DFT results

[PBEsol] trigonal Zr2TiNb3N6 in #156, neutral Ti antisite on the Nb site (site 2 of 3), 48-atom cell: mean density of states in a window of roughly ±0.4 eV centred on EF = 0.373 states/eV per atom